Formula & Symmetry & Method & Result & lab value \\
\hline
KAlSi & P6$_{3}$/mmc & LDA & lowest optical phonon at the zone centre (negative if imaginary) 71.10 cm⁻¹ & - \\
PTaO4 & Cm & DD-PBE0 & calculated band gap 3.37 eV & - \\
AgI & P-3m1 & HSE06+D3 & density 5.810 g/cm³; mean distance to the nearest neighbour 2.866 Å; lattice constant a 4.556 Å; lattice constant c 7.465 Å; mean distance from the Ag site to its 7 nearest neighbours 3.001 Å & AgI (cubic): density 5.67 g/cm³ \\
Sr$_{2}$AlO$_{3}$H & I4mm & GGA-PBEsol & calculated smallest direct gap 4.466 eV & - \\